First-principles data

Calculations on MeSO3H adsorbed on α-cristobalite SiO2(101) with 2.4 OSiMe3 and 2.4 OH per nm² (coverage 0.61 per nm², intact) with ωB97M-V//r2SCAN+rVV10 (remark: not checked against measurements; distant slab atoms move, so it may depend on the cell's size; one of several forms of this termination) yield an E_ads (negative for stable adsorption) of -0.85 eV.
Calculations on AlMe2Cl adsorbed on bare CoSi2(111), ending in a Si-Co-Si trilayer (coverage 0.91 per nm², intact) with vdW-DF2 (remark: not checked against measurements; counts from the monomer, though the vapour can be largely dimers; at best metastable, as a reacted form is lower in r2SCAN+rVV10) yield an E_ads (negative for stable adsorption) of -0.40 eV.